| Formula | System | Functional | Remark | Result |
|---|---|---|---|---|
| monoclinic hafnia | Si(Hf) center, charge -1, C1 symmetry, local vibrational mode: the highest of 2, mainly a stretch of O-Si | r²SCAN | its lab check passed, but had no case like this | harmonic vibrational frequency shift on substituting ³⁰Si for the defect's ²⁸Si -4.0 cm^-1; Δω_harm (¹⁶O → ¹⁸O at an O site 1.67 Å from the defect Si) -32.7 cm^-1 |
| reaction Rh(MeCp)* → Rh(cyclo[C(CH2)CHCHCHCH])* + H* on Rh(211) | - | harmonic transition-state theory on optB88-vdW//rev-vdW-DF2 | the same calculation in rev-vdW-DF2 missed its lab check on barriers | log10 k_fwd (s⁻¹) at 200 °C 7.7; log10 k_fwd (s⁻¹) at 300 °C 8.6; log10 k_fwd (s⁻¹) at 400 °C 9.3; log10(k_rev/s⁻¹) at 300 °C, per site at unit coverages 5.5 |